Computed values

When the (110) facet of Mg4La2AuAg (Amm2, no. 38) (t_film = 4.0 Å) is calculated with DFT (PBEsol) (remark: doubtful), the density of states within about 0.2 eV of the Fermi energy is 0.959 states/eV per atom.

We ran rMS-RPBEl on the (101) facet of BaRh2B2 (I4/mmm, no. 139) (t_film = 3.7 Å) (remark: doubtful) and found that its density of states within about 0.2 eV of the Fermi energy is 0.593 states/eV per atom.

We ran DFT (PBEsol) on VCu2 (P6/mmm, no. 191) and found that its density of states within about 0.2 eV of the Fermi energy is 0.401 states/eV per atom and its average Fermi velocity is 3.720 10⁵ m/s.

We ran DFT-LDA on Cd2OTe (I-42d, no. 122) and found that its density of states within about 0.2 eV of the Fermi energy is 0.141 states/eV per atom.

When the (001) facet of Mg3ZnIn (C2/m, no. 12) (t_film = 9.3 Å) is calculated with SCAN+rVV10, the density of states within about 0.2 eV of the Fermi energy is 0.378 states/eV per atom.

We ran r2SCAN meta-GGA on the (110) facet of MnAuAg (I4mm, no. 107) (t_film = 4.7 Å) and found that its density of states within about 0.2 eV of the Fermi energy is 0.472 states/eV per atom, its degree of spin polarisation around EF is -30.26 % and its maximum site-projected spin moment is 4.418 Bohr magnetons.

We ran r2SCAN meta-GGA on the (110) facet of BaSrIn (F-43m, no. 216) (t_film = 8.6 Å) and found that its density of states within about 0.2 eV of the Fermi energy is 1.537 states/eV per atom.

When the (001) facet of Co5Pt6Ni (Immm, no. 71) (t_film = 16.9 Å) is calculated with DFT (PBEsol), the density of states within about 0.2 eV of the Fermi energy is 1.263 states/eV per atom, the degree of spin polarisation around EF is -62.35 % and the maximum site-projected spin moment is 2.068 Bohr magnetons.

When the (100) facet of marcasite-type nickel diselenide (Pnnm, no. 58) (t_film = 4.8 Å) is calculated with DFT (PBEsol), the density of states within about 0.2 eV of the Fermi energy is 0.968 states/eV per atom.

We ran r2SCAN meta-GGA on a (100) film of TiFePt2 (about 8 Å thick ({110} on the underlying tetragonal axes)) (remark: doubtful) and found that its density of states within about 0.2 eV of the Fermi energy is 0.690 states/eV per atom, its degree of spin polarisation around EF is -52.67 % and its maximum site-projected spin moment is 3.241 Bohr magnetons.

When the (010) facet of Ag2In (Pnma, no. 62) (t_film = 8.4 Å) is calculated with HISS (remark: doubtful), the density of states within about 0.2 eV of the Fermi energy is 0.259 states/eV per atom.

When the (10-10) facet of LaAu2AgAl2 (P-3m1, no. 164) (t_film = 11.5 Å) is calculated with HSE06 hybrid DFT, the density of states within about 0.2 eV of the Fermi energy is 0.470 states/eV per atom.

When the (101) surface of W2Mo (I4/mmm) (11.9 Å film) is calculated with DFT-LDA, the density of states within about 0.2 eV of the Fermi energy is 0.785 states/eV per atom.

We ran HSE06 hybrid DFT on the (101) surface of TaSn2 (I4/mcm) (8.6 Å film) and found that its density of states within about 0.2 eV of the Fermi energy is 0.354 states/eV per atom.

When rock-salt scandium monoselenide (Fm-3m, no. 225) is calculated with r2SCAN meta-GGA, the density of states within about 0.2 eV of the Fermi energy is 0.608 states/eV per atom and the average Fermi velocity is 6.612 10⁵ m/s.

When Ti6CSb2 (Fm-3m, no. 225) is calculated with SOGGA, the density of states within about 0.2 eV of the Fermi energy is 1.012 states/eV per atom.

We ran DFT (PBEsol) on Mg4ScSe5 (I4/mmm, no. 139) and found that its density of states within about 0.2 eV of the Fermi energy is 0.232 states/eV per atom, its G_Hill is 39.80 GPa, its modulus of elasticity (Hill average) is 99.60 GPa, its C11 is 127.0 GPa, its C12 is 47.18 GPa and its C13 is 30.86 GPa.

When the (100) facet of MgPt2Al (I4/mmm, no. 139) (t_film = 8.2 Å) is calculated with HSE03+SOC, the density of states within about 0.2 eV of the Fermi energy is 0.328 states/eV per atom.

We ran SG4 on Ac2Cu2O5 (C2/m, no. 12) and found that its density of states within about 0.2 eV of the Fermi energy is 0.242 states/eV per atom.

We ran HISS on the (110) surface of Mo2RuCu (P4mm) (4.5 Å film) (remark: doubtful) and found that its density of states within about 0.2 eV of the Fermi energy is 0.590 states/eV per atom.

We ran r2SCAN meta-GGA on the (11-20) facet of La2Pt3NiIn2 (P3m1, no. 156) (t_film = 11.4 Å) and found that its density of states within about 0.2 eV of the Fermi energy is 0.479 states/eV per atom.

We ran DFT-LDA on a two-dimensional (2D) nanosheet of NbWSSe3 (Pmn2_1, no. 31) (4-layer stack) and found that its density of states within about 0.2 eV of the Fermi energy is 0.459 states/eV per atom.

When a thin film exposing the (001) face of ZrIn2 (approximately 14 Å thick, with Al on the outermost In sites) is calculated with LDA (VWN), the density of states within about 0.2 eV of the Fermi energy is 0.416 states/eV per atom.

We ran optB88-vdW on the (10-11) surface of RhCo4 (R-3m) (8.8 Å film) and found that its density of states within about 0.2 eV of the Fermi energy is 1.315 states/eV per atom, its degree of spin polarisation around EF is -52.04 % and its maximum site-projected spin moment is 1.925 Bohr magnetons.

We ran HSE06 hybrid DFT on a (11-20) film of YScAu2Ga2 (about 9 Å thick) and found that its density of states within about 0.2 eV of the Fermi energy is 0.369 states/eV per atom.

We ran HSE06 hybrid DFT on the (11-20) surface of Zr2PbC (P63/mmc) (6.7 Å film) and found that its density of states within about 0.2 eV of the Fermi energy is 0.459 states/eV per atom.

We ran r2SCAN meta-GGA on the (11-20) facet of SrAgCu (P-6m2, no. 187) (t_film = 11.2 Å) and found that its density of states within about 0.2 eV of the Fermi energy is 0.414 states/eV per atom.

We ran TM on a thin film exposing the (0001) face of nickel selenide (thickness ≈ 8 Å) and found that its density of states within about 0.2 eV of the Fermi energy is 0.801 states/eV per atom.

When the (11-20) facet of Ca2LaAg2Ge2 (R-3m, no. 166) (t_film = 9.1 Å) is calculated with DFT (PBEsol), the density of states within about 0.2 eV of the Fermi energy is 0.476 states/eV per atom.

When the (010) facet of Zr2Ru3PdSi3 (Amm2, no. 38) (t_film = 10.9 Å) is calculated with HSE06 hybrid DFT, the density of states within about 0.2 eV of the Fermi energy is 0.442 states/eV per atom.

When the (101) facet of Ti5Rh4Pd (P4/mmm, no. 123) (t_film = 11.5 Å) is calculated with HISS, the density of states within about 0.2 eV of the Fermi energy is 0.477 states/eV per atom.

We ran r2SCAN+rVV10 on the (001) surface of FeAl5 (Pmma) (20.8 Å film) and found that its density of states within about 0.2 eV of the Fermi energy is 0.372 states/eV per atom.